Calculated properties

With optB86b-vdW, we obtain for a bilayer of α-In2Se3-type Ga2Te3 (fourfold side up) on α-In2Se3-type Ga2Te3 (fourfold side down) midway between AbBcA BaCcB and AbBcA CbAaC stacking (sites lettered from the bottom, anions in capitals) (remark: not checked against measurements; rough, as the gap is nearly or fully closed; a layer's own planes slip at some shifts, so it may keep its form only by symmetry; sensitive to the choice of valence shells) a relative energy ΔE (reference: AbBcA BaCcB stacking) of 18.07 meV per unit cell and an interlayer spacing d (between the facing atomic planes) of 3.214 angstrom.
With r2SCAN+rVV10, we obtain for initially bare 4H-SiC(11-20), after adsorbing 7.5 Cl per nm² (1.07 nm² cell) (remark: from a provisional projection) an initial-state average ICOHP of the back bonds to C left unbroken, for surface Si that gains 1 added Cl neighbors of -8.54 eV and an avg. ICOHP (Si–C back bonds, intact), after modification, surface Si bound to 1 added Cl of -7.48 eV.
Calculations on the C–H complex (C_{O}–H_{i}) in bixbyite indium oxide (space group Ia-3) (net spin 1 μB at charge 0 and 0 μB at charge -1) with HISS (remark: one charge is never the lowest (negative U); the carrier changes its orbital on the way; the host also self-traps holes; from an extrapolated curve; such barriers missed their lab check, and real ones can be far lower) yield a classical barrier to hole trapping by the defect in charge state -1, from configuration-coordinate curves of 1.59 eV.
With r²SCAN, we obtain for an O atom (bonded to 2 Ga and 1 Zn at 1.82 to 2.03 Å) in amorphous GaZnO_x (Ga/Zn = 5/1) (defect-free, quenched sample 8) (remark: such values missed their lab check; a learned potential made the glass) a ¹⁷O NMR quadrupolar coupling parameter C_Q of 5.76 MHz and a quadrupolar asymmetry of 0.55.
Calculations on the product-side complex on the gas-phase ligand-exchange pathway from Sn(CH3)4 + BH3 to SnH(CH3)3 + BH2CH3 (singlet) with ωB97X-D3(BJ) yield a d(Sn–C) for the bond broken by the reaction of 3.55 angstrom, a Mayer bond order of the Sn–C bond broken in the reaction of 0.00, a d(B–H) for the bond broken by the reaction of 1.32 angstrom, a Mayer bond order of the B–H bond broken in the reaction of 0.54, a separation of the tin and hydrogen atoms between which the reaction forms a bond of 1.88 angstrom and a tin-hydrogen bond order from Mayer analysis for the bond that the reaction forms of 0.40.
With ωB97M-V/SMD//B3LYP-D4, we obtain for the antimony-doped silicon cluster model SiF3–SbH2 undergoing Si–Sb bond cleavage by HF2⁻ (aq) (3 further explicit waters, etchant at 1 mol/L, associative path) (remark: this method missed its lab check; the change with temperature is unreliable) a ΔG‡ at 80 °C (maximum rise in G from the reactants or any prior minimum) of 34.9 kJ/mol and a per-bond log10 TST rate (rate in s⁻¹) for 1 M etchant at T = 80 °C of 7.7.
Calculations on HCHO adsorbed on Mo(110) precovered with 2.3 (EtCp) per nm² (1.75 nm² cell) with rev-vdW-DF2 yield a shortest C-Mo distance (adsorbate C, surface Mo) of 2.33 angstrom, a shortest H-Mo distance (adsorbate H, surface Mo) of 2.04 angstrom, a shortest O-Mo distance (adsorbate O, surface Mo) of 2.09 angstrom, a longest C–H bond in the adsorbed species of 1.15 angstrom and a C-O bond length of the adsorbed species of 1.43 angstrom.
Calculations on a single Zr adatom on W(110) with r2SCAN+rVV10 yield a shortest distance to an W atom at the most stable adsorption site of 2.67 angstrom, a height above the topmost atom of the clean surface at the most stable adsorption site of 2.12 angstrom, a Bader charge in the ground-state adsorption site of 0.89 e and an absolute value of the Hirshfeld-projected spin moment on the adatom, most stable site of 0.70 Bohr magnetons.